[HSEsol] chalcopyrite CuGaSe2 [I-42d], O substituting for Se, 1 in 20: calculated widest gap in the density of states around E_F = 1.360 eV, calculated HOMO-LUMO energy gap ΔE_HL = 1.360 eV [experiment: undoped CuGaSe2 (chalcopyrite, I-42d): band gap 1.7 eV]
[PET-OMAD-S (machine-learned potential)] Ta2W3 [P4/mmm, tetragonal]: incompressibility = 244 GPa
[DFT (LDA)] RuNi4 [I4/m, tetragonal] (remark: doubtful: it includes the strain energy of another functional's geometry): formation energy per atom = 0.1 eV/atom
[DFT-HSE06] In2AlN2As [Imm2], Ge substituting for In, 1 in 10: substitution energy E_sub = 1.2 eV
[SCAN] AlB2-type HfB2 [P6/mmm], neutral B interstitial, 24-atom cell, Hf-rich (remark: doubtful: it includes the strain energy of another functional's geometry): defect formation energy = 8.3 eV
[DFT-r2SCAN] HfRuSb(1 1 0) surface [F-43m, cubic], 4.4 Å thick layer: vacuum work function = 4.0 eV
[r2SCAN+SOC] GeSiC(1 1 0) surface [I41md, tetragonal], 5.9 Å thick layer (remark: doubtful: it includes the strain energy of another functional's geometry): specific surface energy = 1.9 J m-2
[r2SCAN+SOC] Y3PtIn5(10-10) surface [P-62m, hexagonal], 12.8 Å thick layer: vacuum work function = 3.7 eV